We ran PBEsol on HSE06 geometries on Hf_Al-La_Al in α-Al2O3 (charge +2, spin 1/2, about C1 symmetry, nucleus: O with 3 Al at 1.87 to 1.94 Å, 1 O at 2.08 Å and 1 La at 2.21 Å, 2.08 Å from the atom with the most spin) and found that its isotropic ¹⁷O hyperfine coupling a is -50.5 MHz, its axial ¹⁷O hyperfine coupling b (A∥ = a + 2b) is -52.7 MHz, its quadrupole coupling eQVzz/h of ¹⁷O is -4.01 MHz and its net spin on the atom (in its Voronoi cell) is 0.316 electrons.

We ran HSE06 on Mg_Hf-Zr_Hf in monoclinic HfO2 (charge -1, spin 1/2, about C1 symmetry, nucleus: O with 2 Hf at 2.16 to 2.23 Å and 1 Mg at 2.17 Å, with the most spin) (remark: this charge is never the stable one) and found that its isotropic ¹⁷O hyperfine coupling a is -44.4 MHz, its axial ¹⁷O hyperfine coupling b (A∥ = a + 2b) is -127 MHz, its quadrupole coupling eQVzz/h of ¹⁷O is -15.1 MHz, its field-gradient asymmetry η is 0.08, its net spin on the atom (in its Voronoi cell) is 0.868 electrons and its net s spin on the atom (in its PAW sphere) is 0.012 electrons.

We ran HSE06 on C on O's site next to Y on Zr's site in monoclinic ZrO2 (P21/c) (charge +2, spin 1/2, on the O site with 3 Zr at a mean 2.09 Å, about C1 symmetry, nucleus: O with 1 C at 1.37 Å, 1 Zr at 2.15 Å and 1 Y at 2.30 Å, 1.37 Å from the atom with the most spin) and found that its isotropic ¹⁷O hyperfine coupling a is -13.3 MHz, its axial ¹⁷O hyperfine coupling b (A∥ = a + 2b) is -21.0 MHz, its quadrupole coupling eQVzz/h of ¹⁷O is -7.53 MHz, its field-gradient asymmetry η is 0.49, its net spin on the atom (in its Voronoi cell) is 0.120 electrons and its net s spin on the atom (in its PAW sphere) is 0.002 electrons.

When Ga on Hf's site next to La on Hf's site in HfZrO4 (Pc) (polar orthorhombic phase, Hf and Zr in alternate (001) planes, charge -1, spin 1/2, about C1 symmetry, nucleus: O with 2 Hf at 2.07 to 2.12 Å and 1 Zr at 2.15 Å, 2.62 Å from the atom with the most spin) is calculated with HSE06 (remark: this charge is never the stable one), the isotropic ¹⁷O hyperfine coupling a is -7.14 MHz, the axial ¹⁷O hyperfine coupling b (A∥ = a + 2b) is -6.31 MHz, the quadrupole coupling eQVzz/h of ¹⁷O is 1.68 MHz, the field-gradient asymmetry η is 0.44, the net spin on the atom (in its Voronoi cell) is 0.035 electrons and the net s spin on the atom (in its PAW sphere) is 0.001 electrons.

When Hf_Si-Sn_Si in alpha-quartz SiO2 (P3221, no. 154) (charge -1, spin 1/2, about C1 symmetry, nucleus: O with 1 Si at 1.58 Å and 1 Sn at 2.02 Å, 2.02 Å from the atom with the most spin) is calculated with HSE06 (remark: a lower, rearranged state exists), the isotropic ¹⁷O hyperfine coupling a is -123 MHz, the axial ¹⁷O hyperfine coupling b (A∥ = a + 2b) is -25.0 MHz, the quadrupole coupling eQVzz/h of ¹⁷O is 3.97 MHz, the field-gradient asymmetry η is 0.82, the net spin on the atom (in its Voronoi cell) is 0.157 electrons and the net s spin on the atom (in its PAW sphere) is 0.014 electrons.

When Ca_Ga-Si_Ga in β-Ga2O3 (C2/m, no. 12) (charge +1, spin 1/2, on the Ga site with 4 O at a mean 1.84 Å and the Ga site with 6 O at a mean 2.00 Å, about C1 symmetry, nucleus: O with 2 Ga at 1.91 to 2.06 Å and 1 Ca at 2.32 Å, with the most spin) is calculated with DD-PBE0 on HSE06 geometries, the isotropic ¹⁷O hyperfine coupling a is -53.8 MHz, the axial ¹⁷O hyperfine coupling b (A∥ = a + 2b) is -128 MHz, the quadrupole coupling eQVzz/h of ¹⁷O is -14.5 MHz and the net spin on the atom (in its Voronoi cell) is 0.869 electrons.